r2SCAN+U shifted to the HSE06 gap gives monoclinic Mn$_3$Cr$_3$O$_8$ (space group C2/m) a computed onset energy in excess of the band gap E$_g$ of 0.33 eV, a direct absorption onset at α = 10 μm⁻¹ of 3.22 eV, an α$_{direct}$ at λ = 589 nm of 0.00 per μm and an ideal PCE at 0.5 μm absorber thickness (direct transitions only) of 6.0 %.
r2SCAN+rVV10 shifted to the HSE06 gap predicts that monoclinic NaGa$_2$PaBr$_8$ (space group P2/m) has a computed onset energy in excess of the band gap E$_g$ of 0.23 eV, a direct absorption onset at α = 10 μm⁻¹ of 2.08 eV, an α$_{direct}$ at λ = 589 nm of 11 per μm and an ideal PCE at 0.5 μm absorber thickness (direct transitions only) of 23.9 %.
r2SCAN+rVV10 shifted to the HSE06 gap gives Na2AgSb (space group Cmcm) a computed onset energy in excess of the band gap E$_g$ of 0.36 eV, a direct absorption onset at α = 10 μm⁻¹ of 1.63 eV, an α$_{direct}$ at λ = 589 nm of 28 per μm and an ideal PCE at 0.5 μm absorber thickness (direct transitions only) of 25.2 %.
r2SCAN+rVV10 shifted to the HSE06 gap gives monoclinic Ba$_3$BiSb (space group P2$_1$/c) a computed onset energy in excess of the band gap E$_g$ of 0.31 eV, a direct absorption onset at α = 10 μm⁻¹ of 1.64 eV, an α$_{direct}$ at λ = 589 nm of 30 per μm and an ideal PCE at 0.5 μm absorber thickness (direct transitions only) of 22.4 %.
r2SCAN+U shifted to the HSE06 gap predicts that orthorhombic NiVO$_4$ (space group Imma) has a computed onset energy in excess of the band gap E$_g$ of 0.43 eV, a direct absorption onset at α = 10 μm⁻¹ of 2.55 eV, an α$_{direct}$ at λ = 589 nm of 0.50 per μm and an ideal PCE at 0.5 μm absorber thickness (direct transitions only) of 14.9 %.
r2SCAN shifted to the HSE06 gap predicts that triclinic Ag$_2$Se$_2$O$_7$ (space group P$\bar{1}$) has a computed onset energy in excess of the band gap E$_g$ of 0.58 eV, a direct absorption onset at α = 10 μm⁻¹ of 4.27 eV, an α$_{direct}$ at λ = 589 nm of 0.00 per μm and an ideal PCE at 0.5 μm absorber thickness (direct transitions only) of 3.0 %.
r2SCAN+rVV10 shifted to the HSE06 gap predicts that tetragonal RbAu$_4$TlP$_2$ (space group I$\bar{4}$) has a computed onset energy in excess of the band gap E$_g$ of 0.23 eV, a direct absorption onset at α = 10 μm⁻¹ of 1.66 eV, an α$_{direct}$ at λ = 589 nm of 41 per μm and an ideal PCE at 0.5 μm absorber thickness (direct transitions only) of 24.8 %.
r2SCAN shifted to the HSE06 gap with spin–orbit coupling predicts that monoclinic Pb$_3$Se$_2$Br$_2$ (space group C2/m) has a computed onset energy in excess of the band gap E$_g$ of 0.06 eV, a direct absorption onset at α = 10 μm⁻¹ of 1.97 eV, an α$_{direct}$ at λ = 589 nm of 17 per μm and an ideal PCE at 0.5 μm absorber thickness (direct transitions only) of 31.3 %.
r2SCAN+rVV10 shifted to the HSE06 gap gives CsLa3CBr6 (space group C2/m) a computed onset energy in excess of the band gap E$_g$ of 0.18 eV, a direct absorption onset at α = 10 μm⁻¹ of 1.16 eV, an α$_{direct}$ at λ = 589 nm of 2.2 per μm and an ideal PCE at 0.5 μm absorber thickness (direct transitions only) of 24.2 %.
r2SCAN+rVV10 shifted to the HSE06 gap predicts that rhombohedral chromium disulfide (space group R3m) has a computed onset energy in excess of the band gap E$_g$ of 0.09 eV, a direct absorption onset at α = 10 μm⁻¹ of 1.13 eV, an α$_{direct}$ at λ = 589 nm of 9.2 per μm and an ideal PCE at 0.5 μm absorber thickness (direct transitions only) of 29.9 %.
r2SCAN shifted to the HSE06 gap gives NaRhF5 (sodium rhodium fluoride) (space group C2/c) a computed onset energy in excess of the band gap E$_g$ of 0.01 eV, a direct absorption onset at α = 10 μm⁻¹ of 3.81 eV, an α$_{direct}$ at λ = 589 nm of 0.00 per μm and an ideal PCE at 0.5 μm absorber thickness (direct transitions only) of 7.7 %.
r2SCAN+U shifted to the HSE06 gap predicts that orthorhombic AgCoF$_4$ (space group Cmmm) has a computed onset energy in excess of the band gap E$_g$ of 0.11 eV, a direct absorption onset at α = 10 μm⁻¹ of 2.33 eV, an α$_{direct}$ at λ = 589 nm of 0.00 per μm and an ideal PCE at 0.5 μm absorber thickness (direct transitions only) of 16.3 %.
r2SCAN+rVV10 shifted to the HSE06 gap gives hexagonal RbY$_2$InS$_4$ (space group P$\bar{6}$m2) a computed onset energy in excess of the band gap E$_g$ of 0.68 eV, a direct absorption onset at α = 10 μm⁻¹ of 3.25 eV, an α$_{direct}$ at λ = 589 nm of 0.00 per μm and an ideal PCE at 0.5 μm absorber thickness (direct transitions only) of 3.0 %.
r2SCAN+rVV10 shifted to the HSE06 gap gives monoclinic Cs$_4$Bi$_2$CuCl$_{12}$ (space group C2/m) a computed onset energy in excess of the band gap E$_g$ of 0.03 eV, a direct absorption onset at α = 10 μm⁻¹ of 2.02 eV, an α$_{direct}$ at λ = 589 nm of 13 per μm and an ideal PCE at 0.5 μm absorber thickness (direct transitions only) of 23.2 %.
r2SCAN+rVV10 shifted to the HSE06 gap predicts that Ba3Ta2Se8 (space group P2) has a computed onset energy in excess of the band gap E$_g$ of 0.44 eV, a direct absorption onset at α = 10 μm⁻¹ of 1.92 eV, an α$_{direct}$ at λ = 589 nm of 24 per μm and an ideal PCE at 0.5 μm absorber thickness (direct transitions only) of 20.7 %.
r2SCAN+U shifted to the HSE06 gap gives TiTaVO6 (space group P42nm) a computed onset energy in excess of the band gap E$_g$ of 0.12 eV, a direct absorption onset at α = 10 μm⁻¹ of 3.21 eV, an α$_{direct}$ at λ = 589 nm of 0.00 per μm and an ideal PCE at 0.5 μm absorber thickness (direct transitions only) of 6.8 %.
r2SCAN+rVV10 shifted to the HSE06 gap gives monoclinic K$_5$SnSb$_3$ (space group P2$_1$/c) a computed onset energy in excess of the band gap E$_g$ of 0.11 eV, a direct absorption onset at α = 10 μm⁻¹ of 1.63 eV, an α$_{direct}$ at λ = 589 nm of 16 per μm and an ideal PCE at 0.5 μm absorber thickness (direct transitions only) of 30.5 %.
r2SCAN shifted to the HSE06 gap predicts that rhombohedral LiAuF$_2$ (space group R$\bar{3}$m) has a computed onset energy in excess of the band gap E$_g$ of 1.37 eV, a direct absorption onset at α = 10 μm⁻¹ of 3.55 eV, an α$_{direct}$ at λ = 589 nm of 0.00 per μm and an ideal PCE at 0.5 μm absorber thickness (direct transitions only) of 0.6 %.
r2SCAN+rVV10 shifted to the HSE06 gap predicts that tetragonal CuInSiTe$_4$ (space group I$\bar{4}$) has a computed onset energy in excess of the band gap E$_g$ of 0.19 eV, a direct absorption onset at α = 10 μm⁻¹ of 2.35 eV, an α$_{direct}$ at λ = 589 nm of 3.6 per μm and an ideal PCE at 0.5 μm absorber thickness (direct transitions only) of 21.0 %.
r2SCAN shifted to the HSE06 gap predicts that orthorhombic NaAgPdSe$_2$ (space group Cmc2$_1$) has a computed onset energy in excess of the band gap E$_g$ of 0.88 eV, a direct absorption onset at α = 10 μm⁻¹ of 1.78 eV, an α$_{direct}$ at λ = 589 nm of 48 per μm and an ideal PCE at 0.5 μm absorber thickness (direct transitions only) of 7.4 %.
r2SCAN+U+rVV10 shifted to the HSE06 gap predicts that monoclinic K$_2$AgVCl$_6$ (space group C2/m) has a computed onset energy in excess of the band gap E$_g$ of 0.03 eV, a direct absorption onset at α = 10 μm⁻¹ of 2.79 eV, an α$_{direct}$ at λ = 589 nm of 0.00 per μm and an ideal PCE at 0.5 μm absorber thickness (direct transitions only) of 6.3 %.
r2SCAN+rVV10 shifted to the HSE06 gap predicts that C15H7NO3 (space group P21) has a computed onset energy in excess of the band gap E$_g$ of 0.00 eV, a direct absorption onset at α = 10 μm⁻¹ of 2.14 eV, an α$_{direct}$ at λ = 589 nm of 0.00 per μm and an ideal PCE at 0.5 μm absorber thickness (direct transitions only) of 20.2 %.
r2SCAN shifted to the HSE06 gap with spin–orbit coupling predicts that tetragonal CaSn$_4$Te$_5$ (space group I4/mmm) has a computed onset energy in excess of the band gap E$_g$ of 0.05 eV, a direct absorption onset at α = 10 μm⁻¹ of 0.83 eV, an α$_{direct}$ at λ = 589 nm of 90 per μm and an ideal PCE at 0.5 μm absorber thickness (direct transitions only) of 5.4 %.
r2SCAN+rVV10 shifted to the HSE06 gap gives rhombohedral Tl$_4$Pm$_3$HoS$_8$ (space group R$\bar{3}$m) (remark: 4f levels left out) a computed onset energy in excess of the band gap E$_g$ of 0.93 eV, a direct absorption onset at α = 10 μm⁻¹ of 3.77 eV, an α$_{direct}$ at λ = 589 nm of 0.00 per μm and an ideal PCE at 0.5 μm absorber thickness (direct transitions only) of 3.3 %.
r2SCAN+rVV10 shifted to the HSE06 gap gives rhombohedral Cs$_2$KAg$_3$As$_2$ (space group R$\bar{3}$m) a computed onset energy in excess of the band gap E$_g$ of 0.28 eV, a direct absorption onset at α = 10 μm⁻¹ of 2.53 eV, an α$_{direct}$ at λ = 589 nm of 0.00 per μm and an ideal PCE at 0.5 μm absorber thickness (direct transitions only) of 15.2 %.
r2SCAN shifted to the HSE06 gap gives monoclinic Sr$_4$Cu$_2$O$_7$ (space group P2$_1$/c) a computed onset energy in excess of the band gap E$_g$ of 0.14 eV, a direct absorption onset at α = 10 μm⁻¹ of 2.37 eV, an α$_{direct}$ at λ = 589 nm of 0.00 per μm and an ideal PCE at 0.5 μm absorber thickness (direct transitions only) of 15.0 %.
r2SCAN+U shifted to the HSE06 gap predicts that monoclinic Bi$_2$NiPdO$_6$ (space group P2$_1$/c) has a computed onset energy in excess of the band gap E$_g$ of 0.12 eV, a direct absorption onset at α = 10 μm⁻¹ of 2.29 eV, an α$_{direct}$ at λ = 589 nm of 4.5 per μm and an ideal PCE at 0.5 μm absorber thickness (direct transitions only) of 23.5 %.
r2SCAN shifted to the HSE06 gap gives tetragonal Ac$_3$Ta$_2$N$_5$S$_2$ (space group I4/mmm) a computed onset energy in excess of the band gap E$_g$ of 0.23 eV, a direct absorption onset at α = 10 μm⁻¹ of 2.08 eV, an α$_{direct}$ at λ = 589 nm of 10 per μm and an ideal PCE at 0.5 μm absorber thickness (direct transitions only) of 25.6 %.
r2SCAN+U+rVV10 shifted to the HSE06 gap gives trigonal Ti$_3$SBr$_7$ (space group P3m1) a computed onset energy in excess of the band gap E$_g$ of 0.26 eV, a direct absorption onset at α = 10 μm⁻¹ of 2.44 eV, an α$_{direct}$ at λ = 589 nm of 0.00 per μm and an ideal PCE at 0.5 μm absorber thickness (direct transitions only) of 14.1 %.
r2SCAN shifted to the HSE06 gap predicts that tetragonal LiSr$_2$BiO (space group P4/mmm) has a computed onset energy in excess of the band gap E$_g$ of 0.21 eV, a direct absorption onset at α = 10 μm⁻¹ of 2.00 eV, an α$_{direct}$ at λ = 589 nm of 12 per μm and an ideal PCE at 0.5 μm absorber thickness (direct transitions only) of 11.8 %.
r2SCAN+rVV10 shifted to the HSE06 gap predicts that triclinic TlPuH$_2$Br$_8$ (space group P$\bar{1}$) has a computed onset energy in excess of the band gap E$_g$ of 0.22 eV, a direct absorption onset at α = 10 μm⁻¹ of 1.53 eV, an α$_{direct}$ at λ = 589 nm of 11 per μm and an ideal PCE at 0.5 μm absorber thickness (direct transitions only) of 26.0 %.
r2SCAN shifted to the HSE06 gap gives orthorhombic sodium superoxide (space group Pbca) a computed onset energy in excess of the band gap E$_g$ of 0.28 eV, a direct absorption onset at α = 10 μm⁻¹ of 2.50 eV, an α$_{direct}$ at λ = 589 nm of 0.00 per μm and an ideal PCE at 0.5 μm absorber thickness (direct transitions only) of 12.9 %.